Q: What does HISS give for substitutional bismuth on the yttrium site (Bi_Y) in cubic Y2O3 (Ia-3, no. 206) (on the Y site with 6 O neighbours at a mean 2.28 Å, net spin 1 μB at charge -1 and 0 μB at charge -2, in a metastable form at charge -2) (remark: one charge is never the lowest (negative U); this method missed its lab check)?
A: The trap level Et − Ev (-1/-2) is 5.22 eV and the trap depth Ec − Et (-1/-2) is 1.20 eV.